Simulation summary

symmetric Σ5 [001] tilt grain boundary on the (310) plane of CsCl-type NiAl containing Si in place of Ni, 1.29 solute atoms per nm² by DFT-r2SCAN (remark: not checked against measurements) → segregation energy at the most favorable site relative to the corresponding bulk NiAl site, negative if segregating -1.57 eV